compound  case  theory  remark  adsorbate-modified work function [eV]
Ru(0001), with a quarter layer of O in hcp hollows (2×2)  reacted COS (split into CO (on Ru) and S (on Ru)), coverage 0.99 per nm²  r2SCAN on r2SCAN+rVV10 geometries  other products may be lower  5.48
bare (110)-oriented molybdenum surface  reacted TiCl4 (split into Cl2Ti (on Mo) and 2 × Cl (on Mo)), coverage = 0.89/nm2  r2SCAN on r2SCAN+rVV10 geometries  other products may be lower  4.31